HSE06 hybrid DFT run on C (Fd-3m), S on C's site, charge +1, spin 1/2, about C3v symmetry, nucleus: C with 4 C at 1.53 to 1.56 Å, 2.45 Å from the atom with the most spin, mean of 3 alike finished: principal ¹³C hyperfine coupling constant of smallest magnitude = 38.0 MHz, middle principal component of the carbon-13 HFC tensor (ordered by magnitude) = 38.3 MHz, largest-magnitude principal value of the ¹³C hyperfine tensor = 41.6 MHz, core-polarization contribution to the ¹³C isotropic hyperfine coupling constant = 0.77 MHz
HSE06 hybrid DFT run on 4H-SiC, Ag substitutional on Si, 4H polytype, charge -2, spin 1/2, on the hexagonal site of Si, about C1 symmetry, nucleus: C with 3 Si at 1.81 to 1.83 Å and 1 Ag at 2.14 Å, 3.44 Å from the atom with the most spin finished: principal ¹³C hyperfine coupling constant of smallest magnitude = 7.64 MHz, middle principal component of the carbon-13 HFC tensor (ordered by magnitude) = 8.01 MHz, largest-magnitude principal value of the ¹³C hyperfine tensor = 75.9 MHz, core-polarization contribution to the ¹³C isotropic hyperfine coupling constant = -26.3 MHz